DFT results

α-cristobalite SiO2(101) with 4.9 single silanols per nm², surface O atom (bonded to Si, and to In of the adsorbate; 0.3 Å below the adsorbate-free surface's top heavy atom) beside the adsorbed product of the step O-InMe2* + H2O → O-InMe(OH)* + CH4 (earlier: InMe3 binds at O-H and loses Me as CH4), coverage 0.61 per nm²; r2SCAN on r2SCAN+rVV10 geometries (remark: the product may have lower forms); Bader charge of O (ground state) -1.49 e; Bader charge of O (with the core hole, counting its charge) -0.84 e
amorphous SiO2 on β-Ga2O3(010), O atom (bonded to 2 Si at 1.61 to 1.62 Å with an angle of 140°; 6.2 Å into the amorphous SiO2 from the interface) in a stack; HSE06 ΔSCF (remark: atoms' shifts narrowly missed their lab check; one small model of the interface; includes this model's interface dipole); core-level O 1s binding-energy shift (relative to the mean line inside the β-Ga2O3) 1.03 eV